Q: What does DD-r2SCAN give for C on O's site next to Y on Al's site in α-Al2O3 (R-3c) (in its lowest form at each charge) (remark: not checked against measurements)?
A: The relaxation volume (charge -1, Fermi level at the valence band top) is 20.0 Å³ and the relaxation volume (charge -1, Fermi level at the conduction band bottom) is 11.9 Å³.